Calculated properties

r²SCAN gives Ag15In4Sn [P4/mmm, #123] a Re εr at 633 nm wavelength of -21 and an imaginary permittivity ε″ at 633 nm of 6.7.
r²SCAN predicts that DyPt2Si2 [I4/mmm, #139] has a Re εr at 633 nm wavelength of -3.1 and an imaginary permittivity ε″ at 633 nm of 12.
r²SCAN gives CaMg4Zn2 [Cmmm, #65] a Re εr at 633 nm wavelength of -16 and an imaginary permittivity ε″ at 633 nm of 12.
r²SCAN predicts that LaAuAl2 [Cmcm, #63] has a Re εr at 633 nm wavelength of 6.2 and an imaginary permittivity ε″ at 633 nm of 29.
r²SCAN gives Sc2GeAs [Cmcm] a Re εr at 633 nm wavelength of 10 and an imaginary permittivity ε″ at 633 nm of 12.
r²SCAN gives LaScGe [P4/nmm, #129] a Re εr at 633 nm wavelength of 12 and an imaginary permittivity ε″ at 633 nm of 16.
r²SCAN gives Ti4MnIr5 [P4/mmm, #123] a Re εr at 633 nm wavelength of 14 and an imaginary permittivity ε″ at 633 nm of 23.
r²SCAN gives Ti2Pd9Al [P4/mmm, #123] a Re εr at 633 nm wavelength of -2.3 and an imaginary permittivity ε″ at 633 nm of 46.